| Compound | Space group | Case | Method | Distance between Ca and its closest neighboring atom at the core, charge +2 [angstrom] | Loewdin partial charge of the calcium atom at the dislocation core, for overall defect charge +2 [e] | Separation between the most favourable binding site and the centre of the dislocation core in charge state +2 [angstrom] | Excess Voronoi cell volume in the defect-free core at its preferred segregation site (charge state +2) [%] |
|---|---|---|---|---|---|---|---|
| Si | Fd-3m | interstitial Ca at the 90° Shockley partial, Burgers vector 1/6⟨112⟩, line along ⟨110⟩, glide plane (111), core structure: glide set, with the double-period reconstruction, one defect per 15.4 Å of line | r²SCAN | 2.76 | 1.76 | 1.9 | 3.4 |